- diamond cubic Si in Fd-3m, Au on Si's site next to interstitial F, charge 0, C1 symmetry: PBEsol at r2SCAN's lattice (remark: the ground state's spin is unsure; further local modes may be missing) F–Si bond length at the defect (64-site supercell, single k-point) 1.640 Å